Calculated properties

Within r²SCAN+U, FeOCl (iron oxychloride) (space group Pmmn) is found to have a shear modulus of 21 GPa and a Young's modulus of 51 GPa. NiAl3O6 (space group R3) was studied in r2SCAN, where its shear modulus equals 134 GPa and its Young's modulus equals 340 GPa. Fe2Ru3Si (space group P-3m1) was studied in r2SCAN, where its shear modulus equals 134 GPa and its Young's modulus equals 343 GPa. Within r2SCAN, tetragonal cobalt(II) sulfide (space group P4/nmm) is found to have a shear modulus of 26 GPa.